First-principles data

[HSE06-D3(BJ)//r²SCAN+rVV10] a-Si3N4 with an areal density of 4.3 per nm² for NH2 and 4.3 per nm² for NH, reaction N-H* + HfCp(NMe2)3 → N-Hf(C5H5)(NMe2)2* + HNMe2 (HfCp(NMe2)3 = (cyclopentadienyl)tris(dimethylamido)hafnium) at a full inhibitor layer of acetic acid (bound by AcOH + NH2* → C2H3O2* + NH3; 4.3 per nm²), 1.16 nm² cell (remark: not checked against measurements; a spectator ligand has slipped on or left its metal; its edge-sharing tetrahedra may be unusually reactive; one patch of a glass that a learned potential made; the slab has a lower form): reaction energy from the separated reactants to the adsorbed products = 1.41 eV
[RPBE] the (312) twin boundary in MnP-type NiSi (remark: not checked against measurements; a lower structure may exist): work of separation of the interface = 2.21 J/m2